DFT results

PtSnSe4 in P-3m1, no. 164, neutral native Pt interstitial, 24-atom cell, μ_i = μ_i(pure element) by PBE+D3(BJ) → ΔE_f 0.99 eV
ordered Sn0.5Ge0.5O2(100) surface in P-42_1m, no. 113, 9.2 Å slab by PBE0@PBE → VBM depth below vacuum 9.77 eV
Al2InP3 in I-4m2, no. 119, neutral native In interstitial, 30-atom cell, μ_i = μ_i(pure element) by PBE (remark: doubtful: it includes the strain energy of another functional's geometry) → ΔE_f 5.01 eV
Cu2Ni2Ru(001) surface in C2/m, no. 12, 12.2 Å slab by PBEsol → mean nearest-neighbor separation 2.462 angstrom, slab thickness between the outermost nuclei 11.23 angstrom, minimum atomic pair distance r_min 2.426 angstrom